Within r²SCAN, an O atom (bonded to 1 In, 2 Ga and 1 Zn; 3.25 Å from the defect) at an O vacancy holding one H (charge +1; as H on metal; the missing O was bonded to 2 In and 1 Zn; nearest metals In at 2.1 Å, In at 2.1 Å, Zn at 2.3 Å, Ga at 2.9 Å and Zn at 3.1 Å) in InGaZnO4 in the amorphous state (remark: such values missed their lab check; a learned potential made the glass; the structure isn't a minimum in HSE06) is found to have a quadrupole coupling C_Q of ¹⁷O of -2.57 MHz and a field-gradient asymmetry η of 0.41.
polar orthorhombic ZrO2 whose cation sites are 6.25% La and 3.12% Ce, with 1.56% of the O sites vacant to compensate (fully relaxed, one Zr29La2CeO63 special quasirandom structure (SQS), single-domain, x_1 along the long axis and x_3 along P, with P referenced to fluorite) was studied in r²SCAN (remark: not checked against measurements), where its piezoelectric constant e33 equals -1.46 C/m², its piezoelectric constant e31 equals -1.54 C/m², its piezoelectric constant e32 equals -1.73 C/m², its piezoelectric constant e15 equals -0.27 C/m² and its piezoelectric constant e24 equals 0.71 C/m².
An O atom (bonded to 1 In and 3 Zn; 3.24 Å from the defect) at interstitial H (charge +1; as a hydroxyl; nearest metals Zn at 2.5 Å, In at 2.7 Å, Ga at 2.8 Å, Ga at 3.0 Å and In at 3.1 Å) in amorphous In-Ga-Zn oxide (In:Ga:Zn = 3:1:2) was studied in r²SCAN (remark: such values missed their lab check; a learned potential made the glass; the structure isn't a minimum in HSE06), where its quadrupole coupling C_Q of ¹⁷O equals 2.00 MHz and its field-gradient asymmetry η equals 0.35.
Within a collision-limit estimate on ωB97M-V//PBE0-D3(BJ), the gas-phase reaction MoF5(OEt) → MoF5 + OEt (remark: not checked against measurements; unsure, as CCSD(T) disagrees) is found to have a log10 of an upper bound on the high-pressure rate constant in s⁻¹ (200 °C) of -6.7, a log10 of an upper bound on the high-pressure rate constant in s⁻¹ (300 °C) of -2.0 and a log10 of an upper bound on the high-pressure rate constant in s⁻¹ (400 °C) of 1.3.
H2O adsorbed on Si-terminated MnP-type RhSi(011) (axes b < a < c) was studied in optB88-vdW//rev-vdW-DF2 (remark: the same calculation in rev-vdW-DF2 missed its lab check on binding energies), where its harmonic free energy of adsorption at 10 Pa (200 °C) equals 0.47 eV, its harmonic free energy of adsorption at 10 Pa (300 °C) equals 0.69 eV and its harmonic free energy of adsorption at 10 Pa (400 °C) equals 0.91 eV.
The reaction HCl(g) → Cl(surface) + 1/2 H2(g) on Cl/Pt(110) with 6.9 Cl atoms nm⁻² adsorbed on the originally clean surface (A = 0.87 nm² per surface cell) was studied in rev-vdW-DF2//r²SCAN+rVV10 (remark: r2SCAN+rVV10 missed its lab check; its electronic state is in doubt; r2SCAN+rVV10's magnetism here may be an artefact), where its mean reaction energy (from zero up to this coverage) equals -0.89 eV.
an N vacancy near the interface of Si3N4 on the polar faces of Al0.25Ga0.75N (5.9 Å into the Al0.25Ga0.75N from interface 2, the N face, (000-1), of Al0.25Ga0.75N against Si3N4, total charge +2, reaction: H in the N vacancy → the vacancy + H on a nearby anion) was studied in HSE (remark: one path at one site in one model; not checked against measurements), where its forward barrier equals 2.26 eV, its reverse barrier equals 1.95 eV and its reaction energy (final less initial state) equals 0.31 eV.
Within DD-RSH-CAM, B_Si in β-silicon nitride [#176] (remark: this method missed its lab check on levels) is found to have a zero phonon line (electron capture at charge 0) of 5.31 eV, a relaxation energy (electron capture at charge 0) of 1.07 eV, a mean phonon energy (electron capture at charge 0) of 92 meV, a lower bound on the Huang Rhys factor (electron capture at charge 0) of 11.7, a classical barrier to nonradiative capture (electron capture at charge 0) of 4.18 eV and an emission peak if radiative (electron capture at charge 0) of 4.24 eV.
gaseous SnF2 (name: tin difluoride) was studied in ωB97X-D3(BJ), where its zero-point energy equals 0.087 eV.
The reaction [C2H5S]* + HfCl4 → Cl* + [C2H5S]HfCl3 at a full inhibitor layer of ethanethiol (bound by EtSH + OH* → C2H5S* + H2O; 3.3 per nm²) on amorphous HfO2 with 6.7 OH per nm² (1.19 nm² cell) was studied in ωB97M-V//r²SCAN+rVV10 (remark: not checked against measurements; in the adsorbed product the ligand only bridges to the surface; one patch of a glass that a learned potential made), where its reaction energy (from the separated reactants to the adsorbed products) equals -1.38 eV.
Within PBEsol + dilute-defect thermodynamics, Al_Cu in Cu3Al [#59] (Cu(4e) site, setting with a < b) (remark: not checked against measurements) is found to have an effective formation energy at low temperature (stoichiometric crystal) of 0.39 eV.
An In atom (neighbours O at 2.12, 2.18, 2.21 and 2.21 Å; H at 1.80 Å; nearest metal In at 3.26 Å; 1.8 Å from the defect) at an O vacancy holding one H (charge 0; as H on metal; the missing O was bonded to 3 In; nearest metals In at 2.1 Å, In at 2.5 Å, In at 2.5 Å, In at 3.3 Å and In at 3.6 Å) in In2O3 in the amorphous state was studied in HSE06 on r²SCAN geometries (remark: a learned potential made the glass; it may ionize in a larger cell; this form is never the stable one in HSE06), where its net s spin on the atom (in its PAW sphere) equals 0.016 electrons, its net p spin on the atom (in its PAW sphere) equals 0.015 electrons and its net d spin on the atom (in its PAW sphere) equals 0.002 electrons.
A hydroxyl's O at interstitial H (charge +1) in amorphous In-Ga oxide (In:Ga = 3:1) was studied in LAK ΔSCF on r²SCAN geometries (remark: a learned potential made the glass; without the cell's charged background, about 0.2 eV higher per unit of positive charge; some sites aren't minima in HSE06; some sites include a lasting rearrangement of the glass), where its core-level O 1s binding-energy shift (relative to its element's mean in the defect-free film, mean over 16 sites) equals 1.71 eV, its core-level O 1s binding-energy shift (relative to its element's mean in the defect-free film, lowest of 16 sites) equals 1.13 eV, its core-level O 1s binding-energy shift (relative to its element's mean in the defect-free film, highest of 16 sites) equals 2.36 eV, its core-level O 1s binding-energy shift (relative to its element's mean in the defect-free film, mean over the 4 sites where it's bonded to 2 In and 1 Ga) equals 1.73 eV and its core-level O 1s binding-energy shift (relative to its element's mean in the defect-free film, mean over the 9 sites where it's bonded to 3 In) equals 1.64 eV.
Within scalar-relativistic Hartree-Fock, the Mo + Pb system (two neutral atoms in free space) (state: lowest found, energy reference: free atoms) (remark: not checked against measurements) is found to have an interaction energy (0.4 Å apart) of 7869.0 eV, an interaction energy (0.45 Å apart) of 5498.6 eV, an interaction energy (0.5 Å apart) of 3946.0 eV, an interaction energy (0.6 Å apart) of 2186.9 eV, an interaction energy (0.7 Å apart) of 1280.9 eV and an interaction energy (0.8 Å apart) of 764.3 eV.
a free-standing (001) film of 3 cation layers cut from polar orthorhombic (Pca21) ZrO2 (polar axis c, with 1 × (OH⁻ added on the positive face and H⁺ added on the negative face) per 27 Å² cell) was studied in LDA on r²SCAN+rVV10 geometries (remark: not checked against measurements), where its surface energy (mean of both faces, relative to the crystal and free H2O at 0 K) equals 1.2 J/m2, its energy relative to the bulk monoclinic (P21/c) phase and free H2O at 0 K equals 730.4 meV per cation and its energy of the crystal that it was cut from relative to the bulk monoclinic (P21/c) phase equals 40.1 meV per cation.
Within r²SCAN+rVV10, the band of the Hf-Cl stretch of Cl bonded to Hf (one mode per cell) at the reacting site after the step O-HfCl3* + H2O → O-HfCl2(OH)* + HCl (earlier: HfCl4 binds at O-H and loses Cl as HCl) on α-cristobalite SiO2(101) with a single-silanol density of 4.9 nm⁻² (A_cell = 1.6 nm²) (remark: such values missed their lab check in r2SCAN+rVV10; the product may have lower forms; less sure, as it couples to atoms that were held) is found to have a harmonic wavenumber of 374 cm-1 and a harmonic wavenumber with D in place of H of 374 cm-1.
Within r²SCAN, an O atom (bonded to 1 Ga and 3 Zn; 3.13 Å from the defect) at interstitial H (charge -1; as a hydroxyl; nearest metals Ga at 2.4 Å, Zn at 2.5 Å, Zn at 2.5 Å, In at 2.5 Å and Zn at 2.6 Å) in amorphous In-Ga-Zn-O (In:Ga:Zn = 2:1:3) (remark: not checked against measurements; a learned potential made the glass; it may ionize in a larger cell; metals trap two of the electrons, and in HSE06 such forms are almost never as stable as charge +1; includes a lasting rearrangement of the glass; without the cell's charged background, about 0.2 eV higher per unit of positive charge; with the core hole its sign may differ) is found to have an initial-state O 1s binding-energy shift (relative to its element's mean in the defect-free film) of 0.05 eV and an initial-state O 1s binding-energy shift (relative to the same atom without the defect) of 0.32 eV.
Within PBE0-D3(BJ)/SMD//B3LYP-D4, the aqueous cleavage of the Si-Si bond of SiH(OSiH3)2-SiH3 (a cluster model of silicon's native oxide) by HF (3 further explicit waters, etchant at 1 mol/L, associative path) (remark: this method missed its lab check) is found to have a Gibbs energy of the reactant complex relative to the separated reactants (25 °C) of 34.9 kJ/mol, a Gibbs energy of the first transition state relative to the separated reactants (Si-F forms and 2 H transfers, 25 °C) of 52.5 kJ/mol, a Gibbs energy of the first intermediate relative to the separated reactants (adduct, 25 °C) of 50.5 kJ/mol, a Gibbs energy of the second transition state relative to the separated reactants (Si-Si breaks, 25 °C) of 90.9 kJ/mol, a Gibbs energy of the second intermediate relative to the separated reactants (with the bond broken and a new group on the center, 25 °C) of 70.4 kJ/mol and a Gibbs energy of the product complex relative to the separated reactants (25 °C) of -77.9 kJ/mol.
Within r²SCAN molecular dynamics, one impact of a neutral 8 eV He atom on clean (100)-oriented tungsten surface (incident along the normal, on a line that passes 1.36 Å from W at the top and 1.23 Å from W 1.5 Å below the top, slab at 0 K) (remark: not checked against measurements; one trajectory, not a mean) is found to have a kinetic energy of the reflected He of 6.85 eV, a share of its energy that the reflected He keeps of 85.6 %, an exit angle of the reflected He (from the normal) of 27 degrees and a scattering angle of the reflected He (from its incident direction) of 153 degrees.
the aqueous-phase hydrolysis of the Ge-Si linkage by water in the GeF3-SiH3 cluster representing SiGe (microsolvated by 3 additional waters, in pure water, associative channel) was studied in ωB97M-V/SMD//B3LYP-D4 (remark: this method missed its lab check), where its electronic energy of the reactant complex relative to the separated reactants equals -32.8 kJ/mol, its electronic energy of the intermediate relative to the separated reactants (adduct) equals -37.6 kJ/mol, its electronic energy of the second transition state relative to the separated reactants (Ge-Si breaks and 2 H transfers) equals 149.7 kJ/mol and its electronic energy of the product complex relative to the separated reactants equals -45.8 kJ/mol.
1-octanethiol adsorbed on bare Ru(0001) (1.57 nm² cell) was studied in r²SCAN+rVV10 (remark: crowded by its periodic images), where its molecular adsorption energy (negative if bound) equals -2.66 eV.
aqueous [Mn(C3H2O4)(H2O)4] (octahedral, sextet, ligand bound by 2 carboxyl O; ligand, in any protonation state: malonate) was studied in ωB97M-V/SMD//B3LYP-D4 with no outer waters, where its lowest Wiberg bond order from Mn to the ligand's carboxyl O equals 0.20, its highest Wiberg bond order from Mn to the ligand's carboxyl O equals 0.21, its lowest Wiberg bond order from Mn to water equals 0.13 and its highest Wiberg bond order from Mn to water equals 0.14.
Within GGA-PBEsol, the surface step with line direction [001] on the (110) plane of ruthenium aluminide (RuAl) [#221] (single-height unreconstructed steps separated by 6.3 Å terraces on (210), edge termination ranked second in stability by PBEsol at the centre of the chemical potential window, lowest coordination number 8 on Ru, 0.5 Al atoms missing per period with respect to bulk and terraces) (remark: such dipoles came out smaller than the few measured ones) is found to have a step dipole moment per period (positive if it lowers the work function) of 0.151 D.
F_Sb in cubic gallium antimonide was studied in r²SCAN+rVV10, where its Bader charge of the F atom (defect charge 0) equals -0.82 e and its Bader charge of the F atom (defect charge -2) equals -0.82 e.